1. UO3 [Pm-3m]: DFT-LDA density 6.87 g/cm³ [expt.: density 6.67 g/cm³ (δ, X-ray)]
2. triuranium silicide (U3Si) [Pm-3m, cubic]: GGA-PBE formation energy -0.23 eV per atom [expt.: U3Si (I4/mcm): formation enthalpy -22 kcal/mol (298 K)]